wurtzite Ga0.75Sc0.25N with compensating vacancies on 4.17% of the cation sites and compensating vacancies on 4.17% of the N sites (stress-free, one quasi-random Ga34Sc12N46 cell) was studied in LDA (remark: not checked against measurements), where its thickness-extensional coupling factor squared, k_t² equals 2.3 %.
polar orthorhombic (Pca21) HfO2 with Ta on 12.5% of the cation sites and N on 6.25% of the anion sites (stress-free, one quasi-random Hf28Ta4O60N4 cell, uniform polarization reversal with oxygen crossing the cation planes, through Pbcm) was studied in r²SCAN+rVV10, where its mean anion shift relative to the cation sublattice equals 0.683 angstrom and its effective charge per anion over the polarisation reversal path equals -2.04 e.
Within transition-state theory on ωB97M-V//r²SCAN+rVV10 with a CCSD(T) cluster correction, the reaction Si3H8(g) + H* → SiH3* + Si2H6(g) (exchange with a surface group; the molecule's Si atom gives one of its own H atoms to the leaving group, and takes the surface's) at a surface Si atom on Si(111)-H surface (1.15 nm² simulation cell) (remark: not checked against measurements; a higher saddle may lie on the way) is found to have a lg(r/s⁻¹) per free surface site, gas → TS, 1 Torr, 400 °C of -10.1, a lg(r/s⁻¹) per free surface site, gas → TS, 1 Torr, 600 °C of -7.3, a lg(r/s⁻¹) per free surface site, gas → TS, 1 Torr, 800 °C of -5.6, a lg(r/s⁻¹) per free surface site, gas → TS, 1 Torr, 1000 °C of -4.3, a log10 k (s⁻¹) for barrier crossing from the adsorbed state, 400 °C of -1.4 and a log10 k (s⁻¹) for barrier crossing from the adsorbed state, 600 °C of 1.7.
Within ωB97X-D3(BJ), gaseous CoCl⁻ (quartet, anion of: cobalt monochloride) is found to have a vibrational zero-point energy of 0.017 eV and a harmonic wave number ν̃_harm of 276 cm⁻¹.